Ge4HfN8Si [R3m, rhombohedral], neutral vacant N site (next to 4 Ge), 28-atom cell, chemical potentials of the pure elements by DFT-r2SCAN => E_f 2.93 eV
AlSi2Sr [P-3m1, trigonal], neutral vacant Al site, 32-atom cell, chemical potentials of the pure elements by PET-OMAD-S (machine-learned potential) => E_f 2.48 eV
Ag2AlTe3 [Cc, monoclinic], neutral vacant Te site (site 3 of 3), 36-atom cell, chemical potentials of the pure elements by AM05 (remark: doubtful: it includes the strain energy of another functional's geometry) => E_f 1.25 eV
Ag7Au3Sn [P3m1, trigonal], neutral Ag-on-Au antisite defect, 33-atom cell, chemical potentials of the pure elements by DFT-PBEsol => E_f 0.09 eV
AuO2Pd [P63/mmc, hexagonal], neutral Pd-on-Au antisite defect, 32-atom cell, chemical potentials of the pure elements by MACE-MPA-0 (machine-learned potential) => E_f 0.01 eV
Cu3Ge2Sr [P63/mmc, hexagonal], neutral vacant Ge site, 36-atom cell, chemical potentials of the pure elements by SevenNet-l3i5 (machine-learned potential) => E_f 1.00 eV
AlF5KRb [Pmmm, orthorhombic], neutral native Rb interstitial, 32-atom cell, chemical potentials of the pure elements by r2SCAN+rVV10 (remark: doubtful) => E_f 1.11 eV
As2BaPt2 [I4/mmm, tetragonal], neutral vacant Pt site, 25-atom cell, chemical potentials of the pure elements by BEEF-vdW (remark: doubtful: it includes the strain energy of another functional's geometry) => E_f 1.26 eV
GeO16SiSn12 [P3m1, trigonal], neutral native Sn interstitial, 30-atom cell, chemical potentials of the pure elements by SevenNet-l3i5 (machine-learned potential) => E_f 0.94 eV
Al3AsIn3P5 [Pmm2, orthorhombic], neutral As-on-P antisite defect (site 4 of 5), 24-atom cell, chemical potentials of the pure elements by rMS-RPBEl => E_f 0.15 eV
As4Ga3In [Pm, monoclinic], neutral native In interstitial, 32-atom cell, chemical potentials of the pure elements by rMS-RPBEl (remark: doubtful: it includes the strain energy of another functional's geometry) => E_f 2.66 eV
AgAl6Cu2Ni [Cm, monoclinic], neutral vacant Al site (site 5 of 6), 30-atom cell, chemical potentials of the pure elements by DFT-PBEsol => E_f 0.78 eV